First-principles data

BEEF-vdW gives GeGaBiSe [P3m1] a bulk modulus B_0 of 22 GPa. DFT-r2SCAN gives monoclinic CoPtNi₂Si₄ [Pm] (+2% strain along [100], no Poisson relaxation) a ⟨d_NN⟩ of 2.302 Å, a d_min(Co–first shell) of 2.302 Å and a d_max from Co to its first coordination shell of 2.779 Å.